First-principles data

[LDA on r²SCAN+rVV10 geometries] isolated slab with 5 metal-atom layers built from bulk non-polar Pbcn HfO₂ in the (111) orientation, indexed on a 4.9 × 5.7 × 5.2 Å cell, in-plane lattice relaxed, with areas as cut, bare (remark: not checked against measurements): energy of the crystal that it was cut from relative to the bulk monoclinic (P21/c) phase = 184.9 meV per cation